tetragonal GaPt6Ti (space group P4/mmm) by r²SCAN => bulk modulus B 246 GPa
Bi7AlGe8Te20 (space group P3m1) by HSE06 => calculated VBM–CBM gap 1.03 eV
orthorhombic Ga2O4Sr (space group Pnma) by r²SCAN => bulk modulus B 174 GPa
CaSn(BO3)2 (space group R-3), (01-12) surface by HSE06, as a correction to r2SCAN (remark: about 0.9 eV less on a face of like energy) => HSE06 electron affinity 2.96 eV, HSE06 E_vac − E_VBM at the most stable surface 8.87 eV
triclinic F16Mn7 (space group P-1) by a learned potential, on slabs that it relaxed and DFT didn't => area-weighted surface energy of the Wulff shape (MLIP-relaxed slabs, no DFT relaxation) 0.50 J m-2, relative area of the predominant {hkl} family on the equilibrium crystal shape (ECS), from MLIP-optimized slabs without DFT reoptimization 27 %, Wulff shape flatness (MLIP-relaxed slabs, no DFT relaxation) 1.4, elongation of the Wulff polyhedron based on surface slabs relaxed by a machine-learned force field instead of DFT 1.02, sphericity Ψ of the Wulff construction from slabs optimized with a machine-learned interatomic potential and not with DFT 0.91
rhombohedral Al2O6Sr3 (space group R-3) by r2SCAN+rVV10 => average volume per atom 15.2 A^3/atom
tetragonal ordered GaSb0.5P0.5 (space group P-4m2) by r²SCAN => heat of formation -0.30 eV atom⁻¹
tetragonal Ge3Ru2 (space group P-4c2), interstitial chlorine atom (Cl_i) by r²SCAN => change in cell volume induced by one extra chlorine atom 18.7 Å^3, change in total magnetization of the cell upon insertion of one Cl atom 0.00 Bohr magnetons